* tungsten in Pm-3n, F_{i} diffusion, F2 pressure of 1 bar, dilute limit assumed, compound phases excluded: PBEsol + harmonic transition-state theory on rescaled r2SCAN geometries and vibrations (remark: not checked against measurements) log10 permeability in atoms/(m·s) at 100 °C -18.8, log10 permeability in atoms/(m·s) at 400 °C -2.6, log10 permeability in atoms/(m·s) at 800 °C 5.0
* gaseous CF3I, name: trifluoroiodomethane: ωB97M-V//ωB97X-D3(BJ) vertical ionization potential 10.42 eV, adiabatic ionization energy (AIE) 10.15 eV
* low-density non-crystalline InGaZnO4 (mass density 5.24 g/cm³), O atom (neighbours Ga at 1.82 Å (which has 3 O), Ga at 1.94 Å (5 O), In at 2.08 Å (6 O); 2.68 Å from the defect) at interstitial H (charge -1; as H on metal; nearest metals Ga at 1.6 Å, Zn at 1.7 Å, In at 3.3 Å, Ga at 3.4 Å and In at 3.4 Å): r2SCAN meta-GGA (remark: such values missed their lab check; a learned potential made the glass; usually not the lowest form at this charge) ¹⁷O C_Q 4.05 MHz, asymmetry η_Q of the quadrupole coupling tensor 0.77
* titanium-doped ZrO2 in the polar Pca2_1 phase, Ti on 12.5% of cation sites, biaxially strained (-2%) (111) film, one Zr28Ti4O64 special quasi-random supercell, monodomain state, direction 1 the long axis and direction 3 the polar axis, with P measured from fluorite: r2SCAN+rVV10 (remark: not checked against measurements) e33 -2.43 C/m², e31 -2.14 C/m², e32 -2.56 C/m², e15 -0.34 C/m², e24 0.87 C/m²
* In-Ga-Zn oxide (amorphous, 1:2:1 metal atomic ratio), Ga atom (bonded to 4 O; 3.41 Å from the defect) at an O vacancy holding one H (charge +1; as H on metal; the missing O was bonded to 1 In and 2 Ga; nearest metals Ga at 1.8 Å, In at 1.9 Å, Ga at 2.2 Å, Ga at 3.6 Å and Ga at 3.7 Å): r2SCAN meta-GGA (remark: such values missed their lab check; a learned potential made the glass; includes a lasting rearrangement of the glass) ⁷¹Ga quadrupole coupling C_Q (eQV_zz/h) 16.8 MHz, asymmetry η_Q of the quadrupole coupling tensor 0.43
* monoclinic hafnium oxide in P2_1/c, Mo_{i} defect, charge -3, spin 1/2, about C1 symmetry, nucleus: Hf with 7 O at 2.06 to 2.34 Å and 1 Mo at 2.73 Å, 2.73 Å from the atom with the most spin: DD-PBE0 on HSE06 geometries (remark: hardly checked against measurements for such a metal; this charge is never the stable one; the orbital term is left out, and may be large; the isotropic part lacks core polarization) Hf-177 isotropic HFCC 35.7 MHz, axial hyperfine constant b of hafnium-177 with A∥ = a + 2b 2.88 MHz
* WF6 adsorbed on bare α-quartz SiO2(0001), closed by siloxane bridges, coverage 0.70 per nm², intact: ωB97M-V//r2SCAN+rVV10 (remark: not checked against measurements) binding energy to the surface (negative if bound) -0.28 eV
* adsorbate-free Ru (0001) facet, O atom (bonded to C, and to 2 Ru of the surface) of intact adsorbed butanal, surface concentration Γ = 0.99 nm⁻²: PBEsol ΔSCF on r2SCAN+rVV10 geometries (remark: not checked against measurements) core-level O 1s binding-energy shift (relative to O bonded to C in gaseous butanal, after adding the adsorbate-free surface's work function) -2.02 eV
* In-Ga-Zn oxide (amorphous, 10:1:1 metal atomic ratio), Zn atom (bonded to 5 O; 3.30 Å from the defect) at interstitial H (charge -1; as H on metal; nearest metals In at 1.9 Å, In at 2.0 Å, Ga at 2.8 Å, Ga at 3.0 Å and In at 3.1 Å): HSE06 on r2SCAN geometries (remark: such values missed their lab check; a learned potential made the glass; usually not the lowest form at this charge) zinc-67 quadrupolar coupling C_Q -21.6 MHz
* C-type yttrium oxide, Ti_{Y} defect, at the 8a Wyckoff position with 6 O nearest neighbours, average distance 2.28 Å: HSE06 hybrid DFT (remark: this method missed its lab check on levels) emission FWHM at room temperature for hole capture in charge state 0 0.72 eV
* Ru(EtCp)2 adsorbed on Si0.5Ge0.5(100)-(2×1), with one Cl on each dimer atom, intact molecule, surface coverage 0.82 nm^-2: r2SCAN+rVV10 (remark: the gap nearly closes, so it's sensitive to the cell and method; one random arrangement of the alloy) energy cost of deforming the surface to its adsorbed geometry 0.00 eV, deformation energy of the adsorbate 0.04 eV, interaction energy of the deformed adsorbate and surface -0.70 eV, dispersion component of the adsorption energy from the nonlocal correlation functional -0.50 eV
* β-Ga2O3 (C2/m) with Ge on 2.5% of the Ga sites (9.5×10²⁰ cm⁻³), periodic array of neutral dopants, site beside 4 O, at the undoped r2SCAN lattice, site symmetry m, no spin-orbit coupling: TASK on r2SCAN geometries (remark: the same calculation in HSE06 missed its lab check; another form is close in energy, and other methods may prefer it) Fermi level position above the VBM 4.910 eV, increase in the optical absorption threshold energy 0.862 eV, conduction-electron optical mass m_opt 0.441 m_e, bare plasma frequency ω_p 1.72 eV